Simulation summary

| Compound | Symmetry | Case | Theory | ¹⁷O isotropic hyperfine coupling constant [MHz] | A$_{dip}$(¹⁷O) (A∥ = A$_{iso}$ + 2A_dip) [MHz] | ¹⁷O NQCC [MHz] | Voronoi atomic spin population ρ [electrons] |
|---|---|---|---|---|---|---|---|
| monoclinic hafnium(IV) oxide | P2$_1$/c | defect pair of Sn at the Hf position and Ti at the Hf position, charge -1, spin 1/2, about C1 symmetry, nucleus: O with 3 Hf at 2.12 to 2.21 Å and 1 Ti at 2.19 Å, 2.19 Å from the atom with the most spin | PBEsol on HSE06 geometries | 2.85 | -2.33 | -0.68 | 0.019 |